| compound | space group | case | functional | remark | result |
|---|---|---|---|---|---|
| gaseous InBr2 | - | - | ωB97M-V//PBE0-D3(BJ) | - | ground-state spin multiplicity 2 |
| interstitial H in amorphous In-Ga-Zn-O with an In:Ga:Zn atomic ratio of 2:2:1 | - | - | r2SCAN meta-GGA | a learned potential made the glass; not checked against measurements; in r2SCAN it would probably ionise first at some sites | standard deviation over sites of the lowest single-hop barrier (charge -1, H moves among the metals) 0.28 eV |
| surface reaction Ti(CH3)Cl3_ads + H_ads → Ti(CH3)Cl2_ads + HCl_ads on Si-terminated C54-TiSi2(111) | - | - | harmonic transition-state theory on RPBE//rev-vdW-DF2 | - | log10 of the forward rate constant in s⁻¹ (200 °C, per site at unit coverages) -0.9; log10 of the forward rate constant in s⁻¹ (300 °C, per site at unit coverages) 1.7; log10 of the forward rate constant in s⁻¹ (400 °C, per site at unit coverages) 3.5 |
| gas-phase ion-pair formation e⁻ + Fe(CO)4(CNMe) → Fe(CO)3(CNMe)⁻ + CO⁺ + e⁻ | - | CNMe: methyl isocyanide | PBE0-D3(BJ)//ωB97X-D3(BJ) | not checked against measurements; the double hybrid and the other functionals disagree | thermochemical threshold energy at 0 K 13.95 eV |
| complex between the products Al(CH3O)(CH3)2 and Si(CH3)(OSiH3)3 of the gas-phase reaction of Al(CH3)3 with Si(OCH3)(OSiH3)3 | - | singlet; second reactant: a molecular model of a methoxy group; surface modeled: silica | ωB97X-D3(BJ) | - | entropy at 298 K and 1 bar relative to the separated reactants -238.4 J/(mol K); Al-O distance (additional bond between the two reactants) 1.95 Å; Al-O Mayer bond order (additional bond between the two reactants) 0.47; total Hirshfeld charge on the first reactant's atoms 0.01 e |
| O⁻ production by DEA to gas-phase OsOCl4 with OsCl4 as the neutral fragment | - | - | PBE0-D3(BJ)//ωB97X-D3(BJ) | not checked against measurements; a ground state's spin is unsure | thermochemical threshold energy at 0 K 3.12 eV |
| gas-phase reaction Ti(NHMe)4 → TiH(NHMe)3 + HN=CH2 | - | - | PBE0-D3(BJ)//ωB97M-V | not checked against measurements; the saddle lies below the separated products | activation enthalpy at 298 K (one step) 189.0 kJ/mol |
| cubic Cu | Fm-3m, no. 225 | Ti substituting for Cu at the unstable stacking fault for 1/2[1-10] slip on (110) | PBEsol on r2SCAN geometries | not checked against measurements; the reference site may not be converged | segregation energy (on the site nearest the fault plane, negative if bound) -0.002 eV; segregation energy (on the lowest site near the fault, negative if bound) -0.113 eV |
| slab model of the monoclinic Hf0.5Zr0.5O2 (100) surface (P21/c, free-standing, 6 cation layers) | - | alternating planes of hafnium and zirconium, uptake of 2 HCl per 27 Å² cell on each face | HSE06 on r2SCAN+rVV10 geometries | not checked against measurements | surface energy (mean of both faces, relative to the crystal and free HCl at 0 K) -0.08 J/m2; energy relative to the bulk monoclinic (P21/c) phase and free HCl at 0 K -23.7 meV per cation; energy change from the bare film (per HCl taken up, negative if favorable) -1.539 eV |
| β-Si3N4(0001) precovered with 6.0 F/nm² and 6.0 NH/nm², with 0.7 N/nm² each then replaced by 3 F | - | periodic surface cell, 1.50 nm² in area | r2SCAN+rVV10 | a rebuilt layer, which a real surface needn't reach; from a provisional projection | mean ICOHP of the intact back bonds to N before the modification (lifted surface Si bonded to 2 F of the added atoms) -8.20 eV; mean ICOHP of the intact back bonds to N after the modification (lifted surface Si bonded to 2 F of the added atoms) -8.58 eV |
| gaseous SeMeCl | - | name: chloro(methyl)selenium | binary-encounter-Bethe (BEB) theory on Hartree-Fock orbitals with an ωB97M-V threshold | not checked against measurements | electron-impact ionization rate coefficient (Maxwellian electrons, kT = 2 eV) 4.1e-16 m³/s; electron-impact ionization rate coefficient (Maxwellian electrons, kT = 3 eV) 2.8e-15 m³/s; electron-impact ionization rate coefficient (Maxwellian electrons, kT = 5 eV) 1.6e-14 m³/s; electron-impact ionization rate coefficient (Maxwellian electrons, kT = 10 eV) 7.8e-14 m³/s |
| tetragonal Si2W | I4/mmm, no. 139 | C11b, compression ∥ [100], all other σij = 0 | DFT (PBEsol) | - | true compressive stress (at 0.8% compressive strain) 3.28 GPa; true compressive stress (at 2% compressive strain) 8.29 GPa; true compressive stress (at 4% compressive strain) 17.0 GPa; true compressive stress (at 6% compressive strain) 25.6 GPa; true compressive stress (at 8% compressive strain) 34.1 GPa; true compressive stress (at 10% compressive strain) 42.0 GPa |
| gas-phase reaction BH2(NMe2) → BH3 + MeN=CH2 | - | - | CCSD(T)//PBE0-D3(BJ) | not checked against measurements | reaction enthalpy at 298 K 254.8 kJ/mol |
| P solute occupying an interstice in the Σ3 (111)/[1-10] symmetric tilt GB of bcc W | - | GB area per P atom 0.17 nm², pulled perpendicular to the GB at 0 K with Poisson contraction suppressed, GBs spaced 14 Å apart in a 30-site bicrystal of minimum transverse size 4.5 Å | RPBE | not checked against measurements; the boundary with P rearranged before its highest stress | change in the ideal tensile strength from the clean boundary's -44.3 % |
| non-crystalline InGaZnO4 | - | Zn atom (bonded to 4 O; to 5 O without the defect; 2.30 Å from the defect) at an O vacancy holding one H (charge -1; as H on metal; the missing O was bonded to 1 In, 1 Ga and 2 Zn; nearest metals Ga at 2.0 Å, In at 2.1 Å, Zn at 2.3 Å, Zn at 2.4 Å and In at 3.6 Å) | LAK on r2SCAN geometries | such values missed their lab check; a learned potential made the glass; it may ionize in a larger cell; metals trap two of the electrons, and in HSE06 such forms are almost never as stable as charge +1; the sign means little, as η is near 1 | quadrupole coupling C_Q of ⁶⁷Zn -29.0 MHz |
| an O vacancy holding one H in amorphous In-Si oxide (In:Si = 5:1) | - | charge +1, with H bonded to Si at 1.53 Å, In at 2.19 Å, In at 2.36 Å, and 2.48 Å from the nearest O | r2SCAN meta-GGA | a learned potential made the glass; this method's wavenumbers just missed their lab check | highest harmonic wavenumber of H 1958 cm-1; Bader charge of H -0.72 e |
| cubic NZr | Fm-3m, no. 225 | ruthenium incorporated on the nitrogen sublattice | optB86b-vdW on r2SCAN geometries | not checked against measurements | solution energy (against bulk Ru and N2) 7.18 eV |
| bare Ru(0001) versus methylated amorphous SiO2 (a model of SiOCH), with 2.8 Si-CH3 and 1.4 OH per nm² | - | initial uptake of tricarbonyl(trimethylenemethane)ruthenium after the inhibitor butylphosphonic acid (100 Pa; a full layer wherever it stays), precursor at 10 Pa | transition-state theory on optB88-vdW//r2SCAN+rVV10 (no better than guessing on published processes) | r2SCAN+rVV10 missed its lab check on sticking probabilities; first steps on ideal surfaces, not a film's selectivity; one patch of a glass that a learned potential made; the limits are for a further step that takes 1 s or no time; the slab may have a lower form; this approach missed its lab check on selectivity; uptake on Ru(0001) is rough | lower limit of log10 of the uptake rate on Ru(0001) over that on SiOCH (150 °C) -51.2; lower limit of log10 of the uptake rate on Ru(0001) over that on SiOCH (250 °C) -41.6; upper limit of log10 of the uptake rate on Ru(0001) over that on SiOCH (150 °C) -49.6; upper limit of log10 of the uptake rate on Ru(0001) over that on SiOCH (250 °C) -37.8 |
| Cl adatom on clean Re(0001) | - | areal density of adsorbates: 0.95 nm⁻² | vdW-DF2 | - | shortest bond from adsorbate Cl to surface Re 2.63 Å |
| Rh | Fm-3m | under a constant hydrostatic pressure of 4 GPa, in tension along [100], other stresses relaxed, stress and strain counted from the hydrostatic state | r2SCAN meta-GGA | run without spin, though a magnetic state lies lower at the highest stress | volume change (at 1% tensile strain) 0.4 %; volume change (at 2.5% tensile strain) 1.0 %; volume change (at 5% tensile strain) 2.1 %; volume change (at 7.5% tensile strain) 3.3 %; volume change (at 10% tensile strain) 4.5 % |
| Ni adatom on Al-terminated D513 Ni2Al3(10-10) | - | bulk-truncated surface, most stable termination | r2SCAN + transition-state theory with r2SCAN vibrations | this method missed its lab check on pure metals' adatoms; a lower form of the defect may exist; uses lower magnetic states in which it wasn't relaxed | log10 of the defect's own diffusion coefficient in cm²/s at 300 °C (across [010]) -13.4; log10 of the surface mass-transport diffusivity δD in cm³/s at 100 °C (across [010], stoichiometric crystal) -41.9; log10 of the surface mass-transport diffusivity δD in cm³/s at 300 °C (across [010], stoichiometric crystal) -30.6; log10 of the surface mass-transport diffusivity δD in cm³/s at 400 °C (across [010], stoichiometric crystal) -27.4 |
| hydroxylated α-cristobalite SiO2(101) (4.9 OH/nm², single silanols) | - | etch step (*O)2SiF2 + CF4(g) → (*O)SiF3 + *OCF3 (CF4 breaking the Si-O back bond; once the site has reacted with 1 HF), simulation box with 1.63 nm² in-plane area | RPBE//r2SCAN+rVV10 | not checked against measurements | adsorption energy before reaction (negative if bound) 0.19 eV; reaction energy (from the separated reactants to the product) 1.26 eV; reaction energy (from the separated reactants to the product, at the best site found) 0.98 eV |
| amorphous In-Ga-Zn-O (In:Ga:Zn = 2:1:1) | - | O atom (of a hydroxyl; neighbours In at 2.20 Å (which has 5 O), Zn at 2.27 Å (4 O), In at 2.49 Å (6 O); H at 0.977 Å; 0.98 Å from the defect) at interstitial H (charge +1; as a hydroxyl; nearest metals Zn at 2.6 Å, In at 2.6 Å, In at 2.6 Å, Zn at 3.0 Å and Ga at 3.0 Å) | LAK ΔSCF on r2SCAN geometries | a learned potential made the glass; without the cell's charged background, about 0.2 eV higher per unit of positive charge | core-level O 1s binding-energy shift (relative to its element's mean in the defect-free film) 1.68 eV |
| amorphous In-Ga-Zn-O (In:Ga:Zn = 2:1:2) | - | Zn atom (bonded to 4 O; 3.49 Å from the defect) at an O vacancy holding two H (charge +2; as one H on metal and a hydroxyl; the missing O was bonded to 1 In, 1 Ga and 2 Zn; nearest metals Zn at 1.8 Å, Zn at 2.0 Å, Ga at 2.2 Å, In at 2.9 Å and Zn at 3.3 Å) | HSE06 on r2SCAN geometries | such values missed their lab check; a learned potential made the glass; the sign means little, as η is near 1 | quadrupole coupling C_Q of ⁶⁷Zn -28.6 MHz |
| CH3C(O)CC(CH)O* + O* → CH2C(O)CC(CH)O* + OH* step on the (110) surface of Mo | - | - | r2SCAN+rVV10//rev-vdW-DF2 | the same calculation in rev-vdW-DF2 missed its lab check | activation barrier from the separately adsorbed reactants 1.66 eV |
| TiCl4 → TiCl3 + Cl (gas phase) | - | - | r2SCAN-D4//ωB97X-D3(BJ) | not checked against measurements | bond dissociation energy at 0 K 4.15 eV |
| Al(C2H5)Cp adsorbed on Al-terminated Al3Ta(110) | - | - | rev-vdW-DF2 | this method missed its lab check | formation energy (against Al(s), CH4(g) and H2(g)) 6.16 eV |
| dissociative electron attachment to gas-phase NiCl2(OH2) giving NiCl(OH2)⁻ (a weakly bound complex of fragments) + Cl | - | - | r2SCAN-D4//ωB97X-D3(BJ) | not checked against measurements; a ground state's spin is unsure | thermochemical threshold energy at 0 K 2.93 eV |
| monoclinic (P21/c) ZrO2 with Ce on 12.5% of the cation sites, with the dopants filling adjacent cation planes in turn, normal to the polar phase's a axis | - | stress-free, Zr28Ce4O64 cell | HSE06 on r2SCAN+rVV10 geometries | not checked against measurements | energy relative to the polar Pca21 phase -44.1 meV per formula unit |
| SiH3SiH2(a) → SiH3(a) + SiH2(a) on the ruthenium (10-15) surface | - | - | optB88-vdW//rev-vdW-DF2 | not checked against measurements; an adsorbate has partly split | reaction energy (each species adsorbed separately) -0.52 eV |
| gaseous CoCl2(NMe3)⁺ | - | quintet, in loosely held pieces, cation of: dichloro(trimethylamine)cobalt | ωB97X-D3(BJ) | a ground state's spin is unsure | shortest Co-Cl distance 2.096 Å; Co-N distance 3.926 Å |
| Co(0001) with a terrace Cl coverage of 7.1 nm⁻² | - | etch step *CoCl + *Cl → CoCl2(g) (the Co is an adatom, and takes Cl from the terrace), periodic surface cell, 0.84 nm² in area | rev-vdW-DF2//r2SCAN+rVV10 | not checked against measurements; the product is barely a minimum | reaction energy (to the adsorbed products, before desorption) 0.09 eV |